DFT results

PET-OMat-S (machine-learned potential) predicts that MgZnO2 (space group P3m1, No. 156) (biaxially strained by -2% in the (0001) plane) has a strain energy per atom of 6.328 meV per atom and a mean in-plane normal stress in the tension-positive convention of -4.310 GPa.

rVV10 gives Mo4STe7 (space group P3m1, No. 156) (uniaxial strain ∥ [0001]: -3%, transverse dimensions constant) a strain energy per atom of 4.393 meV per atom and an axial stress under uniaxial loading (tensile positive) of -2.006 GPa.

r2SCAN+rVV10 predicts that orthorhombic GeS (space group Pnma, No. 62) (ε_[001] = -1.6%, uniaxial) has a strain energy per atom of 0.473 meV per atom and an axial stress under uniaxial loading (tensile positive) of -0.447 GPa.

LDA predicts that CaGe4O9 (space group C2, No. 5) (biaxially strained by +1% in the (010) plane) has a strain energy per atom of 1.669 meV per atom and a mean in-plane normal stress in the tension-positive convention of 2.265 GPa.